First-principles data

* reaction MoO2F2(g) + 3/2 Si2H6(g) → Mo(s) + SiF2(g) + 2 SiO(g) + 9/2 H2(g): ωB97M-V with measured sublimation enthalpies (remark: this method missed its lab check) 298 K reaction enthalpy -0.11 eV
* clean Ru(0001), reaction MoO2Cl2 → MoO2Cl* + Cl*, supercell area 1.01 nm², p_gas = 10 Pa: transition-state theory on optB88-vdW//r2SCAN+rVV10 (remark: r2SCAN+rVV10 missed its lab check on sticking probabilities; an upper limit; no saddle was found; the adsorbed molecule has a nearly broken bond) log10 of the net rate per site in s⁻¹ at 150 °C, ignoring competing reactions 4.3, log10 of the net rate per site in s⁻¹ at 250 °C, ignoring competing reactions 4.2, log10 of the net rate per site in s⁻¹ at 350 °C, ignoring competing reactions 4.2, log10 of the net rate per site in s⁻¹ at 450 °C, ignoring competing reactions 4.1
* gaseous Ga(SiH3)3: PBE0-D3(BJ) μ 0.08 D, HOMO level -7.26 eV, computed ΔE_HOMO-LUMO 4.66 eV, ZPE 190.5 kJ mol⁻¹, absolute entropy at 298 K (standard state) 439 J/(mol K), harmonic frequency of the mode with the highest IR intensity 836 cm⁻¹
* low-density amorphous InGaZnO₄ (4.75 g/cm³), Ga atom (bonded to 4 O at 1.83 to 1.97 Å), melt-quench model no. 8, without defects: HSE06 on r2SCAN geometries (remark: such values missed their lab check; a learned potential made the glass) ⁷¹Ga quadrupolar coupling constant C_Q 22.3 MHz
* clean (100) surface of TiC, MoCl5 adsorbed, lateral cell area: 1.21 nm²: RPBE//r2SCAN+rVV10 (remark: not checked against measurements) adsorption energy of the intact molecule, negative when bound -2.07 eV
* a-Ta₂O₅ with a surface OH coverage of 4.7 per nm², reaction MoOCl4 → MoOCl3* + Cl* (with one of the surface's O pulled off it and onto the Mo), lateral cell area: 1.27 nm²: ωB97M-V//r2SCAN+rVV10 (remark: not checked against measurements; one patch of a glass that a learned potential made; other bonds change too; the slab has a lower form) energy of the adsorbed products relative to the separated reactants -2.13 eV
* a 5-layer stack of WSe2 in AbA CaC AbA BaB AbA stacking, sites lettered from the bottom, anions in capitals: HSE06 on r2SCAN+rVV10 geometries (remark: not checked against measurements) vacuum-aligned VBM at Γ (upper-side vacuum) -5.253 eV, wavefunction weight on layer 1 from the bottom at the valence band edge E_v 4 %, wavefunction weight on layer 2 from the bottom at the valence band edge E_v 20 %, wavefunction weight on layer 3 from the bottom at the valence band edge E_v 38 %, wavefunction weight on layer 4 from the bottom at the valence band edge E_v 31 %, wavefunction weight on layer 5 from the bottom at the valence band edge E_v 7 %
* amorphous HfO2 with 6.7 OH per nm², after adsorbing 0.8 HF per nm², 1.20 nm² cell: r2SCAN+rVV10 (remark: a rebuilt layer, which a real surface needn't reach; one patch of a glass that a learned potential made) mean Bader charge per added hydrogen atom bonded to 1 O 0.67 e, average H–O distance for added H with 1 bonded O neighbours 1.048 Å
* amorphous In-Ga-Zn oxide (In:Ga:Zn = 1:3:2), O atom (neighbours Ga at 1.79 Å (which has 4 O), Ga at 1.83 Å (3 O), Zn at 2.46 Å (5 O); 3.4 Å from the defect) at an O vacancy (charge +1; the missing O was bonded to 2 Ga and 1 Zn; nearest metals Ga at 1.8 Å, Ga at 1.9 Å, Zn at 2.7 Å, Ga at 3.5 Å and Zn at 3.6 Å): HSE06 on r2SCAN geometries (remark: not checked against measurements; a learned potential made the glass; this form is never the stable one in HSE06) Fermi contact coupling A_iso of ¹⁷O -17.6 MHz, principal ¹⁷O HFCC (smallest in magnitude) -5.5 MHz, intermediate-magnitude ¹⁷O A-tensor principal component -5.9 MHz, largest-magnitude principal value of the ¹⁷O hyperfine tensor -41.5 MHz
* amorphous phase of In-Ga-Zn-O with 2:1:1 cation stoichiometry, O atom (bonded to 1 In, 1 Ga and 1 Zn at 1.83 to 2.11 Å), melt-quench model no. 4, without defects: HSE06 on r2SCAN geometries (remark: such values missed their lab check; a learned potential made the glass) ¹⁷O C_Q -4.71 MHz
* the aqueous cleavage of the Mo-O bond of MoO2(OH)-OMoO2OH (a cluster model of MoO3) by acetic acid, 3 further explicit waters, etchant at 1 mol/L, a path on which the metal first binds the new group: PBE0-D3(BJ)/SMD//B3LYP-D4 (remark: this method missed its lab check; in ωB97M-V/SMD it lies below a neighboring minimum, so is no barrier from that side; includes the metal's uptake of water; the metal may hold too few waters; forms with a further bridge, which can be much lower, were left out) first transition-state free energy with respect to infinitely separated reactants (molybdenum–oxygen bond formation and hydrogen transfer, 25 °C) 3.9 kJ mol⁻¹, G_rel of the 4th TS (Mo–O bond-breaking step, 25 °C, separated reactants as reference) 27.5 kJ mol⁻¹
* isolated neutral Re–Hg atom pair, lowest-energy state found, separate α and β spatial orbitals: scalar-relativistic r2SCAN ⟨S²⟩ at 1.6 Å 3.77, ⟨S²⟩ at 1.8 Å 3.95, ⟨S²⟩ at 2 Å 8.86, ⟨S²⟩ at 2.2 Å 8.79, ⟨S²⟩ at 2.4 Å 8.79, ⟨S²⟩ at 2.6 Å 8.79
* Al in Fm3̄m, suspended (111)-oriented film, 1.15 nm in thickness,, 5 atomic layers thick, top surface covered by an ordered hydrogen overlayer at 7.3 atoms nm⁻²: DFT (r2SCAN) (remark: the adsorbed layer is unstable against desorbing as molecules) relaxed interlayer distance between layers 1 and 2 from the top 2.288 Å, relaxed interlayer distance between layers 2 and 3 from the top 2.334 Å, relaxed interlayer distance between layers 3 and 4 from the top 2.315 Å
* amorphous phase of In-Ga-Zn-O with 5:1:6 cation stoichiometry, O atom (bonded to 1 In and 3 Zn; 3.88 Å from the defect) at an O vacancy (charge +2; the missing O was bonded to 2 In and 2 Zn; nearest metals In at 2.2 Å, Zn at 2.2 Å, Zn at 2.2 Å, In at 2.3 Å and Zn at 3.6 Å): DFT (r2SCAN) (remark: not checked against measurements; a learned potential made the glass; includes a lasting rearrangement of the glass; without the cell's charged background, about 0.2 eV higher per unit of positive charge; with the core hole its sign may differ) initial-state O 1s core-level binding energy shift relative to the O average in the defect-free film -0.11 eV, O 1s binding energy shift in the initial-state approximation, relative to the same atom without the defect -0.38 eV
* α-Al2O3 in R-3c, Y on Al's site, charge +1, spin 1/2, about C1 symmetry, nucleus: Y with 8 O at 2.06 to 3.07 Å, part of the defect, 4.19 Å from the atom with the most spin: r2SCAN on HSE06 geometries net spin within the atom's Voronoi cell 0.007 electrons
* amorphous GaZnO_x (Ga/Zn = 2/1), O atom (neighbours Ga at 1.86 Å (which has 4 O), Ga at 1.93 Å (5 O), Ga at 1.99 Å (4 O); 2.18 Å from the defect) at an O vacancy holding one H (charge -1; as H on metal; the missing O was bonded to 3 Ga; nearest metals Ga at 1.9 Å, Ga at 1.9 Å, Ga at 2.3 Å, Zn at 3.2 Å and Ga at 3.3 Å): DFT (r2SCAN) (remark: not checked against measurements; a learned potential made the glass; metals trap two of the electrons, and in HSE06 such forms are almost never as stable as charge +1; without the cell's charged background, about 0.2 eV higher per unit of positive charge; with the core hole its sign may differ) initial-state O 1s core-level binding energy shift relative to the O average in the defect-free film 0.70 eV, O 1s binding energy shift in the initial-state approximation, relative to the same atom without the defect 0.83 eV
* C2H2 adsorbed on amorphous SiO2 with 4.1 OH per nm², coverage 0.69 per nm², intact: r2SCAN+rVV10 (remark: one small patch, and a learned potential made the glass; the surface is metastable, as it has a lower form; at best metastable, as a reacted form is lower in r2SCAN+rVV10) surface distortion energy 0.02 eV, deformation energy of the adsorbate 0.00 eV, E_int between the deformed adsorbate and surface -0.49 eV, nonlocal dispersion contribution to the adsorption energy -0.13 eV, adsorption-induced change in zero-point energy 0.03 eV, maximum adsorbate vibrational wavenumber (harmonic approximation) 3464 cm⁻¹
* c-CCHCHCHCH/Ir(111): r2SCAN+rVV10//rev-vdW-DF2 (remark: the same calculation in rev-vdW-DF2 missed its lab check) ΔE_form (ref. CH₄(g) and H₂(g)) 5.23 eV
* amorphous SiO2 with one OH group to six Si (modelled as Si36O75H6), one Ar atom, at one cell's bottleneck, in a ring of 7 Si and 7 O atoms, centred 2.17 Å from the nearest atom of the undisturbed glass, closest contact Ar to O 2.69 Å: r2SCAN on r2SCAN+rVV10 geometries (remark: not checked against measurements; the glass is a bond-switching model) E_TS − E_gas for permeation (TS: highest point of the easiest path through the glass, gas: free-gas reference state) 1.12 eV, overall diffusion barrier along the optimal minimum-energy path (MEP) through the glass, referenced to the lowest-energy site 1.21 eV
* bare W(110) vs. amorphous Si₃N₄ (4.3 nm⁻² NH₂, 4.3 nm⁻² NH), initial uptake of WCl5 after the inhibitor acetic acid (100 Pa; a layer with a one-molecule gap in each cell wherever it stays), at 10 Pa precursor: transition-state theory on optB88-vdW//r2SCAN+rVV10 (no better than guessing on published processes) (remark: r2SCAN+rVV10 missed its lab check on sticking probabilities; first steps on ideal surfaces, not a film's selectivity; one patch of a glass that a learned potential made; the limits are for a further step that takes 1 s or no time; the slab has a lower form; this approach missed its lab check on selectivity; uptake on Si3N4 is rough; uptake on W(110) is rough) minimum log10 ratio of the uptake rate on W(110) to that on Si₃N₄ at 250 °C -7.5, minimum log10 ratio of the uptake rate on W(110) to that on Si₃N₄ at 400 °C -5.7, upper limit of the log10 uptake-rate ratio W(110)/Si₃N₄ at 250 °C -6.0, upper limit of the log10 uptake-rate ratio W(110)/Si₃N₄ at 400 °C -4.6
* an extra Na atom in amorphous sp²-bonded BN, Fermi level at mid-gap: DD-PBE0 on r2SCAN geometries (remark: not checked against measurements; the glass is a bond-switching model) preferred charge state 1 e
* Ca/Si co-substituted AlN in the layered hexagonal phase, kept flat, with cation-site fractions of 8.33% and 8.33%, respectively, epitaxially strained to the (0001) plane of the wurtzite phase at -2% biaxial strain, single Al₄₀Ca₄Si₄N₄₈ SQS: HSE06 on r2SCAN+rVV10 geometries (remark: not checked against measurements) valence-band edge referenced to that of the wurtzite film, with anion-site alignment 0.67 eV, conduction-band minimum (CBM) position vs. that of the WZ film, with energies lined up at the anions 0.41 eV
* bare GaN (101̄0) substrate, O atom (in ClMoO2; bonded to Mo) of the adsorbed product of the step MoO2Cl2 → MoO2Cl* + Cl*, coverage = 1.01/nm2: r2SCAN on r2SCAN+rVV10 geometries (remark: the product may have lower forms) net Bader charge of the oxygen atom in the ground state -0.71 e
* tetragonal (P42/nmc) ZrO2 with La on 18.8% of the cation sites and compensating vacancies on 4.69% of the O sites, stress-free, one quasi-random Zr26La6O61 cell: HSE06 on r2SCAN+rVV10 geometries (remark: not checked against measurements; the tetragonal cell is distorted, and is tetragonal only on average; nearer to cubic than to tetragonal) computed bandgap (counting any defect levels) 5.18 eV
* aqueous cleavage of the Ti-N bond of Ti(OOH)(OH)2-NHTi(OH)3 (a cluster model of titanium nitride in peroxide) by OH⁻, explicit solvation by 3 extra waters, 1 molar etchant, hydrolytic mechanism: ωB97M-V/C-PCM//B3LYP-D4 (remark: this method missed its lab check; the change with temperature is unreliable; the metal has fewer neighbors than in many solids, so may react far more easily than its film; the metal may hold too few waters; ωB97M-V's barriers on metals are below measured ones; forms with a further bridge, which can be much lower, were left out) log10(k_Eyring/s⁻¹) per bond at 80 °C with 1 mol/L etchant 12.6
* WSi₂ in I4/mmm, C11b structure, (011)[100] shear, all other stress components relaxed: DFT (r2SCAN) (remark: this method missed its lab check; in r2SCAN an instability sets in before the peak) ideal shear strength (ISS) taken as the first peak in true stress 28.5 GPa, theoretical strength as a fraction of the shear modulus (τ_th/μ) 0.130
* reaction Ti(N(CH3)2)* → Ti(CH3NCH2)* + H* on TiSi(210): non-spin-polarized r2SCAN+rVV10//rev-vdW-DF2 in VASP (remark: the same calculation in rev-vdW-DF2 missed its lab check; these minima needn't be the lowest) forward activation energy from the local minimum immediately preceding the transition state 0.756 eV, E_a,rev from the local minimum directly following the TS 0.785 eV
* substitutional nitrogen impurity (N_O) in amorphous In-Ga-Zn-O of composition In:Ga:Zn = 2:1:2, on a threefold O site with Ga (1.82, 1.85 Å) and Zn (1.98 Å) neighbors in the defect-free host, Fermi energy at the conduction band edge, with respect to ½N₂ and ½O₂: DD-PBE0 (remark: a learned potential made the glass; not checked against measurements, and a related check on crystals missed; a single hole may be bound too weakly; one site in one model) formation energy in charge state 0 4.62 eV
* Si(100)-(2×1), with one H on each dimer atom, etch step (*Si)2SiF2 + HF(g) + NH3(g) → (*Si)SiF3 + *SiH + NH3(g) (HF breaking the Si-Si back bond, with NH3 as the proton's relay; once the site has reacted with 1 HF), 1.18 nm² cell: ωB97M-V//r2SCAN+rVV10 (remark: r2SCAN+rVV10 missed its lab check on barriers) ΔE‡ relative to the adsorbed state 0.69 eV, transition state energy with respect to the separated reactants -0.27 eV, reverse reaction barrier with the products still adsorbed 1.31 eV
* polar orthorhombic (Pca21) Hf0.5Zr0.5O2 with La on 6.25% of the cation sites, Ge on 3.12% of the cation sites and compensating vacancies on 1.56% of the O sites, stress-free, one quasi-random Zr15Hf14La2GeO63 cell, single domain, axis 1 the long one and 3 along the polarization as counted from fluorite: DFT (LDA) (remark: not checked against measurements) C44 77 GPa, C55 75 GPa, C66 109 GPa
* isolated neutral Rh–Ag atom pair, lowest-energy electronic solution found, classical scattering integral over the repulsive part of the pair potential, energy as E_CM: scalar-relativistic MP2 (remark: not checked against measurements) momentum transfer cross-section σ_mt at a collision energy of 100 eV 4.94 Å², momentum transfer cross-section σ_mt at a collision energy of 300 eV 3.19 Å², momentum transfer cross-section σ_mt at a collision energy of 1000 eV 1.84 Å², momentum transfer cross-section σ_mt at a collision energy of 3000 eV 1.02 Å²
* amorphous GaZnO_x (Ga/Zn = 1/1), Ga atom (bonded to 4 O; 3.01 Å from the defect) at an O vacancy holding two H (charge 0; as two H on metals; the missing O was bonded to 2 Ga and 1 Zn; nearest metals Ga at 1.8 Å, Zn at 1.9 Å, Ga at 2.2 Å, Zn at 3.2 Å and Ga at 3.2 Å): DFT (r2SCAN) (remark: not checked against measurements; a learned potential made the glass; with the core hole its sign may differ) initial-state Ga 1s core-level binding energy shift relative to the Ga average in the defect-free film 0.07 eV, Ga 1s binding energy shift in the initial-state approximation, relative to the same atom without the defect -0.12 eV